Computed values

ScZr5 [Cm], at 1 GPa / DFT-HSE06 / density of states within about 0.2 eV of the Fermi level 0.511 states/eV per atom
cubic VF$_{3}$Cl [Pm$\bar{3}$m] / DFT-PBEsol (remark: doubtful: the run may have ended in a false, metastable or unconverged electronic or spin state) / density of states within about 0.2 eV of the Fermi level 1.583 states/eV per atom / spin polarisation near the Fermi level 13.98 %
tetragonal Na$_{2}$NiH$_{4}$ [I4/mmm] / DFT-PBEsol / density of states within about 0.2 eV of the Fermi level 0.142 states/eV per atom / elastic constant C13 20.78 GPa / elastic constant C33 42.08 GPa / elastic constant C44 24.19 GPa
TiWCSi [R3m], +1.2% biaxial strain in the (0001) plane / rSCAN / density of states within about 0.2 eV of the Fermi level 0.652 states/eV per atom / mean Fermi velocity 3.707 10⁵ m/s
orthorhombic Ti$_{2}$VSi$_{3}$ [Amm2], -0.5% biaxial strain in the (010) plane / DFT (LDA) / density of states within about 0.2 eV of the Fermi level 0.647 states/eV per atom / energy relative to the unstrained cell 0.492 meV/atom / mean in-plane stress, positive in tension -1.125 GPa
Re5Si [Cmmm], on the lattice of Re5Ga / DFT-PBEsol / density of states within about 0.2 eV of the Fermi level 1.028 states/eV per atom
hexagonal ScTiZr$_{6}$ [P$\bar{6}$m2] / BEEF-vdW / density of states within about 0.2 eV of the Fermi level 0.835 states/eV per atom
tetragonal Ti$_{4}$CoRh [P4/mmm] / SOGGA / density of states within about 0.2 eV of the Fermi level 0.684 states/eV per atom